First-principles data

amorphous TiO2, one Ar atom, at one cell's lowest site, centred 2.34 Å from the nearest atom of the undisturbed glass, closest contact Ar to O 2.63 Å, at rest by r2SCAN+rVV10 (remark: a learned potential made the glass) => Bader charge of Ar -0.01 e, largest displacement of an atom of the glass 0.30 Å, strain energy of the glass 0.39 eV